According to r2SCAN meta-GGA, Mg$_2$Ni$_3$Al (space group R$\bar{3}$m, #166) has a mean atoms-in-molecules (AIM) charge on Mg of 1.58 e, a mean atoms-in-molecules (AIM) charge on Ni of -1.52 e and a mean atoms-in-molecules (AIM) charge on Al of 1.42 e. At the r2SCAN meta-GGA level, K$_4$MgF$_5$ (space group I4/m, #87) shows a Mg–F nearest-neighbor distance of 1.99 Å and a K–F nearest-neighbor distance of 2.70 Å.